rev-vdW-DF2 gives RhCl adsorbed on Rh(111) already carrying 3.0 Cl adatoms per square nanometre (1.01 nm² cell) a shortest bond between an Rh atom of the adsorbate and an Rh atom of the surface of 2.44 Å, a shortest adsorbate-to-substrate Cl–Rh bond distance of 2.43 Å and an internal Rh-Cl bond length of the adsorbate of 2.34 Å.